Calculated properties

| compound | method | result |
|---|---|---|
| gas-phase reaction AlCl2(StBu) → AlCl2(SH) + Me2C=CH2 | PBE0-D3(BJ) | imaginary frequency of the transition state (absolute value) 780 cm⁻¹; d(C-H) of the breaking bond in the transition state 1.171 Å; d(S-C) of the breaking bond in the transition state 3.012 Å; TS S-H bond distance (bond being made) 2.123 Å |
| gas-phase reaction AlH2(NiPr2) → AlH3 + iPrN=CMe2 | PBE0-D3(BJ) | imaginary frequency of the transition state (absolute value) 595 cm⁻¹; d(C-H) of the breaking bond in the transition state 1.756 Å; d(Al-N) of the breaking bond in the transition state 1.960 Å; TS Al-H bond distance (bond being made) 1.684 Å |
| the gas-phase reaction Zn(C2H5)Br → ZnHBr + C2H4 | PBE0-D3(BJ) | imaginary frequency of the transition state (magnitude) 842 cm⁻¹; C–H distance in the transition state, breaking bond 1.679 Å; Zn–C distance in the transition state, breaking bond 2.066 Å; Zn···H distance in the TS geometry (bond making) 1.663 Å |
| the gas-phase reaction GaH2(OH) → GaH + H2O | PBE0-D3(BJ) | imaginary frequency of the transition state (absolute value) 1456 cm⁻¹; d(Ga-H) of the breaking bond in the transition state 1.625 Å; d(Ga-O) of the breaking bond in the transition state 2.006 Å; TS O-H bond distance (bond being made) 1.410 Å |